| Compound | Space group | Case | Theory | Remark | Result | measured |
|---|---|---|---|---|---|---|
| ZnSn2CuO4 | P4mm | - | PBEsol | doubtful: it includes the strain energy of another functional's geometry | E_form -1.04 eV atom⁻¹ | - |
| Nb3V3Sn2 | R32 | ε_biax = -0.8% in the (0001) plane | MACE-MPA-0 (machine-learned potential) | - | volume per atom 17.3 Å³ per atom | - |
| ZnS | P63/mmc | - | r2SCAN | - | E_form -0.64 eV atom⁻¹ | ZnS (phase not stated): formation enthalpy -202.9 kJ/mol (298 K) |
| Mn3Co | Cmmm | - | LDA | doubtful | electronic density of states near the Fermi level (within about 0.2 eV) 2.061 states/eV per atom | - |